Computed values

We ran transition-state theory on ωB97M-V//r2SCAN+rVV10 on bis(acetylacetonato)dicarbonylruthenium adsorbed on a full inhibitor layer of (dimethylamino)trimethylsilane (bound by SiMe3(NMe2) + H* → SiC3H9* + C2H7N; 0.7 per nm²) on methylated amorphous SiO2 (a model of SiOCH), with 2.8 Si-CH3 and 1.4 OH per nm² (1.45 nm² cell) (remark: not checked against measurements; one patch of a glass that a learned potential made; the slab may have a lower form; with estimated vibrations) and found that its Ea(molecular desorption, 250 °C) in the Arrhenius rate law is 0.93 eV, its lg(k_des/s⁻¹), molecular desorption, T = 150 °C is 7.6, its lg(k_des/s⁻¹), molecular desorption, T = 250 °C is 9.7 and its lg(k_des/s⁻¹), molecular desorption, T = 350 °C is 11.1.

We ran transition-state theory on r2SCAN+rVV10 on H2 adsorbed on amorphous Al2O3 with 7.2 OH per nm², carrying the product of Mo(cht)(CO)3 → Mo(cht)(CO)2* + CO (1.11 nm² cell) (remark: not checked against measurements; one patch of a glass that a learned potential made; the slab has a lower form) and found that its Ea(molecular desorption, 250 °C) in the Arrhenius rate law is 0.04 eV, its log10 of the desorption prefactor of the molecularly adsorbed species in s⁻¹ at 250 °C is 13.3, its lg(k_des/s⁻¹), molecular desorption, T = 150 °C is 12.8, its lg(k_des/s⁻¹), molecular desorption, T = 250 °C is 12.9, its lg(k_des/s⁻¹), molecular desorption, T = 350 °C is 12.9 and its lg(k_des/s⁻¹), molecular desorption, T = 450 °C is 13.0.

When dimethylbis(methylcyclopentadienyl)hafnium adsorbed on a-Si3N4 slab terminated by NH2 (4.3 nm⁻²) and NH (4.3 nm⁻²) (2.33 nm² cell) is calculated with transition-state theory on r2SCAN+rVV10 (remark: not checked against measurements; one patch of a glass that a learned potential made; the slab has a lower form), the Ea(molecular desorption, 250 °C) in the Arrhenius rate law is 0.78 eV, the log10 of the desorption prefactor of the molecularly adsorbed species in s⁻¹ at 250 °C is 17.9, the lg(k_des/s⁻¹), molecular desorption, T = 150 °C is 8.5, the lg(k_des/s⁻¹), molecular desorption, T = 250 °C is 10.3, the lg(k_des/s⁻¹), molecular desorption, T = 350 °C is 11.5 and the lg(k_des/s⁻¹), molecular desorption, T = 450 °C is 12.4.

When tetrakis(dimethylamido)hafnium adsorbed on a full inhibitor layer of C6H6 (bound by C6H6 → C6H5* + ½ H2; 2.7 per nm²) on clean W(110) (1.48 nm² cell) is calculated with transition-state theory on r2SCAN+rVV10 (remark: not checked against measurements; with estimated vibrations), the Ea(molecular desorption, 250 °C) in the Arrhenius rate law is 0.85 eV, the log10 of the desorption prefactor of the molecularly adsorbed species in s⁻¹ at 250 °C is 19.1, the lg(k_des/s⁻¹), molecular desorption, T = 150 °C is 9.0, the lg(k_des/s⁻¹), molecular desorption, T = 250 °C is 10.9 and the lg(k_des/s⁻¹), molecular desorption, T = 350 °C is 12.2.

We ran transition-state theory on optB88-vdW//r2SCAN+rVV10 on tricarbonyl(trimethylenemethane)ruthenium adsorbed on a full inhibitor layer of ethanol (bound by EtOH + OH* → C2H5O* + H2O; 5.9 per nm²), less one molecule per cell, on amorphous HfO2 with 6.7 OH per nm² (1.19 nm² cell) (remark: not checked against measurements; one patch of a glass that a learned potential made; with estimated vibrations) and found that its Ea(molecular desorption, 250 °C) in the Arrhenius rate law is 0.70 eV, its lg(k_des/s⁻¹), molecular desorption, T = 150 °C is 9.2, its lg(k_des/s⁻¹), molecular desorption, T = 250 °C is 10.8 and its lg(k_des/s⁻¹), molecular desorption, T = 350 °C is 11.9.

We ran transition-state theory on ωB97M-V//r2SCAN+rVV10 on dichlorobis(cyclopentadienyl)hafnium adsorbed on AlN(0001) with 75% of the surface Al atoms bearing NH2 and 25% bearing NH3 (1.00 nm² cell) (remark: not checked against measurements; the polar slab has an unscreened field) and found that its Ea(molecular desorption, 250 °C) in the Arrhenius rate law is 0.77 eV, its lg(k_des/s⁻¹), molecular desorption, T = 150 °C is 8.4, its lg(k_des/s⁻¹), molecular desorption, T = 250 °C is 10.1, its lg(k_des/s⁻¹), molecular desorption, T = 350 °C is 11.3 and its lg(k_des/s⁻¹), molecular desorption, T = 450 °C is 12.1.

When tricarbonyl(trimethylenemethane)ruthenium adsorbed on a full inhibitor layer of bis(dimethylamino)dimethylsilane (bound by SiMe2(NMe2)2 + H* → SiC4H12N* + C2H7N; 2.3 per nm²), less one molecule per cell, on m-ZrO2(-111) hydroxylated with 4.5 bridging OH nm⁻² (1.33 nm² cell) is calculated with transition-state theory on ωB97M-V//r2SCAN+rVV10 (remark: not checked against measurements; with estimated vibrations), the Ea(molecular desorption, 250 °C) in the Arrhenius rate law is 1.05 eV, the lg(k_des/s⁻¹), molecular desorption, T = 150 °C is 4.7, the lg(k_des/s⁻¹), molecular desorption, T = 250 °C is 7.1 and the lg(k_des/s⁻¹), molecular desorption, T = 350 °C is 8.8.

We ran transition-state theory on rev-vdW-DF2//r2SCAN+rVV10 on (cyclopentadienyl)tris(dimethylamido)hafnium adsorbed on a full inhibitor layer of pyridine (bound by pyridine → pyridine*; 2.5 per nm²), less one molecule per cell, on clean Ru(0001) (1.57 nm² cell) (remark: not checked against measurements; with estimated vibrations) and found that its Ea(molecular desorption, 250 °C) in the Arrhenius rate law is 1.76 eV, its lg(k_des/s⁻¹), molecular desorption, T = 150 °C is 2.9, its lg(k_des/s⁻¹), molecular desorption, T = 250 °C is 6.9 and its lg(k_des/s⁻¹), molecular desorption, T = 350 °C is 9.6.

We ran transition-state theory on optB88-vdW//r2SCAN+rVV10 on MoOCl4 adsorbed on a-Ta2O5 slab with 4.7 surface OH per nm² (1.27 nm² cell) (remark: not checked against measurements; includes a surface proton's move; one patch of a glass that a learned potential made; the slab has a lower form) and found that its Ea(molecular desorption, 250 °C) in the Arrhenius rate law is 1.53 eV, its lg(k_des/s⁻¹), molecular desorption, T = 150 °C is -0.9, its lg(k_des/s⁻¹), molecular desorption, T = 250 °C is 2.6, its lg(k_des/s⁻¹), molecular desorption, T = 350 °C is 5.0 and its lg(k_des/s⁻¹), molecular desorption, T = 450 °C is 6.7.

When RuO4 adsorbed on a full inhibitor layer of benzotriazole (bound by benzotriazole → C6H4N3* + ½ H2; 5.0 per nm²) on TiN(100) (clean surface) (1.78 nm² cell) is calculated with transition-state theory on r2SCAN+rVV10 (remark: not checked against measurements; it binds more strongly between the inhibitors; the adsorbed precursor is ionized, so this holds only at about one per cell; with estimated vibrations), the Ea(molecular desorption, 250 °C) in the Arrhenius rate law is 0.68 eV, the log10 of the desorption prefactor of the molecularly adsorbed species in s⁻¹ at 250 °C is 15.4, the lg(k_des/s⁻¹), molecular desorption, T = 150 °C is 7.3, the lg(k_des/s⁻¹), molecular desorption, T = 250 °C is 8.8 and the lg(k_des/s⁻¹), molecular desorption, T = 350 °C is 9.9.

When tetrakis(dimethylamido)hafnium adsorbed on a full inhibitor layer of acetylacetone (enol) (bound by Hacac → C5H7O2* + ½ H2; 3.3 per nm²), less one molecule per cell, on clean Mo(110) (1.54 nm² cell) is calculated with transition-state theory on r2SCAN+rVV10 (remark: not checked against measurements; with estimated vibrations), the Ea(molecular desorption, 250 °C) in the Arrhenius rate law is 0.72 eV, the log10 of the desorption prefactor of the molecularly adsorbed species in s⁻¹ at 250 °C is 19.1, the lg(k_des/s⁻¹), molecular desorption, T = 150 °C is 10.5 and the lg(k_des/s⁻¹), molecular desorption, T = 250 °C is 12.2.

When acetic acid adsorbed on clean Cu(111) (0.88 nm² cell) is calculated with transition-state theory on optB88-vdW//r2SCAN+rVV10 (remark: not checked against measurements), the Ea(molecular desorption, 250 °C) in the Arrhenius rate law is 0.44 eV, the lg(k_des/s⁻¹), molecular desorption, T = 150 °C is 10.8, the lg(k_des/s⁻¹), molecular desorption, T = 250 °C is 11.8, the lg(k_des/s⁻¹), molecular desorption, T = 350 °C is 12.5 and the lg(k_des/s⁻¹), molecular desorption, T = 450 °C is 12.9.